DFT results

HgGeN2 [Pna2_1] was studied in DFT-r2SCAN, where its formation energy equals 0.28 eV per atom.

Al4TiO8 [C2/m] was studied in DFT-r2SCAN, where its formation energy equals -3.29 eV per atom.

Pb2TiO(AsO4)2 [P2_1/c] was studied in DFT-HSE06, where its formation energy equals -1.71 eV per atom.

Within DFT-r2SCAN, Sr3Sb4O12 [Im-3m] is found to have a formation energy of -2.06 eV per atom.

CaAgSn [P-6m2] was studied in DFT-PBEsol, where its formation energy equals -0.56 eV per atom.

Within optB86b-vdW, OsPt4 [R-3m] is found to have a formation energy of 0.04 eV per atom.

Within DFT-r2SCAN, La2GeSi2 [Cmcm] is found to have a formation energy of -0.78 eV per atom.

CaMgPt [Pnma] was studied in DFT-r2SCAN, where its formation energy equals -0.87 eV per atom.

Ag2PbGeS4 [Ama2] was studied in DFT-r2SCAN, where its formation energy equals -0.41 eV per atom. Experiment gives Ag2PbGeS4 (phase not stated) a formation enthalpy of -303.6 kJ/mol (298 K, saturated solid solution based on the compound, extrapolated from 240-290 C, EMF).

AgCdGaTe3 [Cm] was studied in DFT-r2SCAN, where its formation energy equals -0.39 eV per atom.

Ca9Ge3O2 [P-3m1] was studied in DFT-r2SCAN, where its formation energy equals -1.34 eV per atom.

Within DFT-r2SCAN, Li4CaGa [Imma] is found to have a formation energy of -0.15 eV per atom.

Within DFT-r2SCAN, ordered TiIn0.2Al0.8 [P4/mmm] is found to have a formation energy of -0.40 eV per atom.

Cu2MgSiS4 [Pmn2_1] was studied in r2SCAN+rVV10, where its formation energy equals -0.85 eV per atom.

Within DFT-r2SCAN, CaAg10Al2 [Immm] is found to have a formation energy of -0.10 eV per atom.

Sr2Cu2O5 [Pbam] was studied in DFT-HSE06, where its formation energy equals -1.47 eV per atom.